{"compound": "zinc-blende CdTe", "space_group": "F-43m", "system": "Ge on Cd's site, charge +2, atom: Te with 1 Ge at 2.66 Å and 3 Cd at 2.98 Å, 2.7 Å from the defect", "method": "r2SCAN ΔSCF", "remark": "such values missed their lab check, which had only other elements", "Te 3d BE shift due to initial-state effects, relative to the perfect lattice [eV]": 1.22}